First-principles data

Pd8In2Se [P4/mmm] was studied in r2SCAN, where its shear elastic modulus equals 51 GPa and its modulus of elasticity in tension equals 138 GPa.
LaRhSb (lanthanum rhodium antimonide) [Pnma] was studied in r2SCAN, where its ΔHf equals -1.10 eV atom⁻¹.
Within the learned potential PET-OMATPES, at its own relaxed structure and not DFT's, Rb2Mn3Se2O8 [P321] is found to have a MLIP-relaxed volume of 18.63 Å³/atom, an E_f (MLIP energies, MLIP-relaxed geometries) of -1.484 eV atom⁻¹ and a MLIP energy above competing phases (MLIP-relaxed structures) of 289 meV atom⁻¹.
Within r2SCAN, Mn5Ir3N (manganese iridium nitride) [P4/mmm] is found to have a ΔHf of -0.45 eV atom⁻¹.
Within r2SCAN, Li3Mn2SnAs (lithium manganese tin arsenide) [P4mm] is found to have a highest magnetic moment on any atom of 4.00 Bohr magnetons, a saturation magnetic polarisation Js of 0.00 T and an E(lowest non-FM order) − E(FM) of -265.1 meV per magnetic atom.
Within r2SCAN, intermetallic KBa2Tl [Fm-3m] is found to have a magnetic moment of 0.00 μB per atom.
Within HSE06, CsBeSF [P-6m2] is found to have a computed band-gap energy of 3.99 eV.
Within DD-r2SCANH with spin-orbit coupling, Na3Y2GaO6 (sodium yttrium gallium oxide) [C2/m] is found to have a DD-r²SCANH Eg(min. direct) − Eg(fundamental) of 0.00 eV.
Within r2SCAN+rVV10, TaVO4 (tantalum vanadium oxide) [P21212] is found to have a magnetic moment of 0.00 μB per atom.
Within PBEsol+DMFT at 600 K, paramagnetic, LuCrO3 [R-3] (double counting: following, kelvin: 600) is found to have an Eg (DMFT, paramagnetic) of 3.1 eV, a maximum persistent local magnetic moment along one axis in the paramagnetic state (DMFT) of 2.9 Bohr magnetons and a largest unscreened (instantaneous) local moment along one axis within DMFT of 3.07 Bohr magnetons.
CeRe2B6 [Immm] was studied in r2SCAN, where its atomic volume equals 10.2 Å³/atom.
Within PBE, Na2LuIO6 [R3] is found to have a computed band-gap energy of 2.17 eV.